Simulation summary

amorphous oxide of In and Zn in the atomic ratio 5:1, In atom (neighbours O at 2.09, 2.15, 2.21, 2.24, 2.26 and 2.45 Å; nearest metal In at 3.15 Å; 2.52 Å from the defect) at an O vacancy (charge +2; the missing O was bonded to 3 In; nearest metals In at 2.3 Å, In at 2.5 Å, In at 3.2 Å, In at 3.6 Å and In at 3.7 Å) by LAK on r²SCAN geometries (remark: such values missed their lab check, which had only other elements; a learned potential made the glass; includes a lasting rearrangement of the glass) -> ¹¹⁵In quadrupolar coupling constant C_Q 315 MHz, asymmetry parameter η of the electric field gradient tensor 0.16
amorphous oxide of In and Zn in the atomic ratio 2:1, In atom (bonded to 5 O; to 6 O without the defect; 2.36 Å from the defect) at an O vacancy (charge 0; the missing O was bonded to 4 In; nearest metals In at 1.4 Å, In at 2.0 Å, In at 2.4 Å, In at 2.8 Å and Zn at 3.7 Å) by DFT (r2SCAN) (remark: such values missed their lab check, which had only other elements; a learned potential made the glass) -> ¹¹⁵In quadrupolar coupling constant C_Q -129 MHz, asymmetry parameter η of the electric field gradient tensor 0.71